Al4Pd5Hf in P4/mmm by r2SCAN meta-GGA → ρ_calc 9.116 g/cm3, ⟨dNN⟩ 2.655 angstrom, unit-cell parameter a 3.053 angstrom, mean Hf-site bond distance (CN = 14) 3.027 angstrom